- amorphous SiO2 with 4.1 OH per nm², etch step (*O)SiF3 + HF(g) + MeOH(g) → *OH + CH3OH(g) + SiF4(g) (HF breaking the last Si-O back bond, with MeOH as the proton's relay; once the site has reacted with 2 HF), at the Si that starts bonded to F at 1.56, F at 1.57, F at 1.57 and O at 1.60 Å, whose 1.60 Å bond breaks, 1.45 nm² cell: HSE06-D3(BJ)//r²SCAN+rVV10 with a CCSD(T) cluster correction (remark: not checked against measurements; one patch of a glass that a learned potential made; one site of one small amorphous model; the surface is metastable, as it has a lower form) coadsorption energy E_coads of both reactant molecules (negative = bound) -1.17 eV, reaction energy from separated reactants to separated products 0.13 eV, ΔE (separated reactants → adsorbed products) -0.86 eV